DFT results

Calculations on the band of the O-H stretch of OH bonded to Hf and Si (one mode per cell) at the reacting site before the step Hf-O-H* + GaMe3 → Hf-O-GaMe2* + CH4 (earlier: HfCl4 binds at O-H and loses Cl as HCl, then H2O replaces the grafted group's Cl with OH, releasing HCl (three times)) on (101) surface of α-cristobalite SiO$_2$ with 4.9 Q³ silanols/nm² (1.6 nm² cell) with DFT (PBEsol) (remark: not checked against measurements; rough, from few k-points) yield an infrared band strength per cell, summed over the two in-plane axes of 170 km/mol.